Simulation summary

tetragonal TiSrO3, strained +3% in shear between [110] and [001]
functional: PET-OMAD-S (machine-learned potential)
elastic strain energy: 3.378 meV/atom
shear stress τ: 3.119 GPa

α-AlAsO4, same cell size and shape as AlPO4
functional: GGA-PBEsol
remark: doubtful
mean As-site bond distance (CN = 4): 1.695 Å